crystal, case, theory, remark, result
restructured bare (0001) surface of β-Si₃N₄ following adsorption of 2.7 hydrogen atoms per square nanometer, 1.50 nm² cell, r2SCAN+rVV10, from a provisional projection, "mean ICOHP in the starting surface of the silicon–nitrogen back bonds that remain intact, surface Si subsequently bonded to 1 added H -9.23 eV; final-state average ICOHP of the unbroken back bonds to N of surface Si atoms having 1 added H neighbors -7.47 eV"
pristine GaN(10-10) after adsorption of 1.0 HBr/nm², 0.99 nm² cell, r2SCAN+rVV10, from a provisional projection, "mean ICOHP in the starting surface of the gallium–nitrogen back bonds that remain intact, surface Ga subsequently bonded to 1 added Br -6.69 eV; final-state average ICOHP of the unbroken back bonds to N of surface Ga atoms having 1 added Br neighbors -5.42 eV"